## Ni3Fe3O8 (space group Imm2)
DFT-r2SCAN results
maximum on-site magnetic moment: 3.79 μ_B
spontaneous magnetization: 0.49 T
energy by which FM order is favored over the best competing order: -259 meV per magnetic atom

## Sr<sub>8</sub>Fe<sub>3</sub>N<sub>8</sub> (space group C2/m)
DFT-r2SCAN results
maximum on-site magnetic moment: 2.56 μ_B
spontaneous magnetization: 0.00 T
absolute spin polarisation at the Fermi level: 0.0 %
energy by which FM order is favored over the best competing order: -5 meV per magnetic atom

## UTc<sub>2</sub>Sn (space group Fm-3m)
DFT-PBE results
maximum on-site magnetic moment: 0.87 μ_B
spontaneous magnetization: 0.10 T
absolute spin polarisation at the Fermi level: 62 %
energy by which FM order is favored over the best competing order: 0.0 meV per magnetic atom

## NiNb<sub>4</sub>S<sub>8</sub> (space group P6<sub>3</sub>/mmc)
DFT-r2SCAN results
maximum on-site magnetic moment: 1.23 μ_B
spontaneous magnetization: 0.09 T
absolute spin polarisation at the Fermi level: 7 %
energy by which FM order is favored over the best competing order: 29 meV per magnetic atom

## Fe<sub>4</sub>V<sub>2</sub>O<sub>11</sub> (space group P321)
r2SCAN+rVV10 results
maximum on-site magnetic moment: 3.79 μ_B
spontaneous magnetization: 0.00 T
energy by which FM order is favored over the best competing order: -185 meV per magnetic atom

## WReO<sub>4</sub> (space group P2<sub>1</sub>)
DFT-r2SCAN results
maximum on-site magnetic moment: 0.36 μ_B
spontaneous magnetization: 0.00 T
absolute spin polarisation at the Fermi level: 0.0 %
energy by which FM order is favored over the best competing order: -24.3 meV per magnetic atom

## FeGaO<sub>2</sub>F<sub>2</sub> (space group I4<sub>1</sub>md)
r2SCAN+U results
maximum on-site magnetic moment: 3.86 μ_B
spontaneous magnetization: 0.00 T
energy by which FM order is favored over the best competing order: -193.9 meV per magnetic atom

## Mn2CoP2 (space group P-4m2)
DFT-r2SCAN results
maximum on-site magnetic moment: 3.41 μ_B
spontaneous magnetization: 0.00 T
absolute spin polarisation at the Fermi level: 0.0 %
energy by which FM order is favored over the best competing order: -33 meV per magnetic atom

## K<sub>2</sub>CuAuF<sub>6</sub> (space group I4/mmm)
DFT-r2SCAN results
maximum on-site magnetic moment: 0.72 μ_B
spontaneous magnetization: 0.00 T
absolute spin polarisation at the Fermi level: 0.0 %
energy by which FM order is favored over the best competing order: -101 meV per magnetic atom

## Bi<sub>2</sub>Mn<sub>2</sub>Se<sub>5</sub> (space group P-3m1)
DFT-r2SCAN results
maximum on-site magnetic moment: 4.18 μ_B
spontaneous magnetization: 0.00 T
energy by which FM order is favored over the best competing order: -237 meV per magnetic atom

## PdGeTeO6 (space group P312)
DFT-r2SCAN results
maximum on-site magnetic moment: 1.36 μ_B
spontaneous magnetization: 0.00 T
energy by which FM order is favored over the best competing order: -41.9 meV per magnetic atom

## HgCrF<sub>5</sub> (space group C2/c)
r2SCAN+U results
maximum on-site magnetic moment: 2.39 μ_B
spontaneous magnetization: 0.00 T
energy by which FM order is favored over the best competing order: -6 meV per magnetic atom